DFT results

La3FeSiS7 [P6_3, No. 173], (11-20) slab, La-terminated, with La and S beneath, from the bulk band edges / DFT (r2SCAN) / ionization potential 2.51 eV
Cu2Ga2Te3S [C2, No. 5], (110) slab, Cu-terminated, with Te beneath, from the bulk band edges / r2SCAN+rVV10 / ionization potential 4.87 eV
ZnVO3 [P-1, No. 2], (010) slab, O-terminated, with VO beneath, from the bulk band edges / DFT (r2SCAN) / ionization potential 5.12 eV
Mg2SnSiP4 [I-4, No. 82], (101) slab, terminated by half a plane of P, with Mg beneath, from the bulk band edges / hybrid DFT (HSE06) / ionization potential 5.58 eV
ZrSnS3 [Pnma], (101) surface, ending in Sn over S and S, from the bulk band edges / hybrid DFT (HSE06) / ionization potential 5.29 eV
Sr2CoSi2O7 [P-421m], (110) surface, ending in SiO over 2 O, from the bulk band edges / hybrid DFT (HSE06) / ionization potential 6.01 eV
CuGaTeSe [Cc, No. 9], (010) slab, Cu-terminated, with GaTeSe beneath, from the bulk band edges / r2SCAN+rVV10 / ionization potential 4.92 eV
HgCd3Te4 [P-43m], (100) surface, ending in Cd (out of HgCd) over 2 Te, from the bulk band edges / hybrid DFT (HSE06) / ionization potential 5.43 eV